[PBEsol] TiZrSn2O6 (R3m, no. 160): elastic constant C13 = 69.99 GPa, elastic constant C33 = 159.0 GPa, elastic constant C44 = 29.89 GPa, Poisson's ratio (Hill average) = 0.344, longitudinal speed of sound in a polycrystal = 5.514 km/s, transverse speed of sound in a polycrystal = 2.687 km/s
[PBEsol] ZrHfN2 (P4/mmm, no. 123): elastic constant C13 = 114.8 GPa, elastic constant C33 = 621.0 GPa, elastic constant C44 = 122.6 GPa, Poisson's ratio (Hill average) = 0.253, longitudinal speed of sound in a polycrystal = 6.852 km/s, transverse speed of sound in a polycrystal = 3.939 km/s